Computed values

LiBi2IrO6 (P21/c); r2SCAN shifted to the HSE06 gap; refractive index at 589 nm (at 3° from c) 2.41; refractive index at 589 nm (along b) 1.89; refractive index at 589 nm (nearly perpendicular to the bc plane) 1.89